First-principles data

crystal, symmetry, theory, ν of the strongest IR band [cm⁻¹], band strength A of the most intense IR absorption [km/mol], total infrared absorption intensity [km/mol], highest longitudinal-optic (LO) polar mode frequency [cm⁻¹], experimental value
monoclinic MgZnS2, "Cm, monoclinic", DFT (r2SCAN), 264, 232, 1330, 418, -
orthorhombic BaPdO2, "Cmcm, orthorhombic", DFT (r2SCAN), 513, 1101, 2088, 638, -
monoclinic BaLa2BeO5, "P21/c, monoclinic", DFT (r2SCAN), 199, 956, 7889, 814, -
hexagonal RbZnBe3F9, "P-6c2, hexagonal", DFT (r2SCAN), 744, 2151, 5167, 984, -
monoclinic vanadium(III) oxide, -, PBEsol+U, 447, 1399, 5079, 691, -
monoclinic Er2OS2, "P21/c, monoclinic", DFT (r2SCAN), 445, 374, 3164, 509, -
monoclinic magnesium metavanadate (MgV2O6), "C2/m, monoclinic", DFT (r2SCAN), 562, 3518, 9202, 1068, -
orthorhombic Na2Be2Si3O9, "Pnma, orthorhombic", DFT (r2SCAN), 1005, 915, 10724, 1163, -
CsCl-type RbBr, Pm-3m, r²SCAN+rVV10 and r²SCAN, 86, 104, 104, 129, RbBr (Fm-3m): zone-centre LO phonon 127 cm⁻¹ (infrared reflectivity oscillator fit)
orthorhombic niobium oxytrifluoride (NbOF3), "P212121, orthorhombic", DFT (r2SCAN), 668, 553, 4215, 1008, -
triclinic PdB2S4O16, "P-1, triclinic", r²SCAN+rVV10 and r²SCAN, 976, 4863, 18729, 1418, -
monoclinic Hf2Se3S3, "Pm, monoclinic", r²SCAN+rVV10 and r²SCAN, 199, 289, 1149, 524, -
tetragonal Zn2SnSiAs4, "I-4, tetragonal", DFT (r2SCAN), 376, 482, 1469, 384, -
AgSc(SO4)2, C2/m, DFT (r2SCAN), 1016, 2979, 10472, 1281, -
triclinic vanadium(V) oxide (V2O5), "P-1, triclinic", DFT (r2SCAN), 259, 1843, 10929, 1038, -
cubic potassium hexahydridoplatinate (K2PtH6), "Fm-3m, cubic", DFT (r2SCAN), 1744, 5510, 5872, 1817, -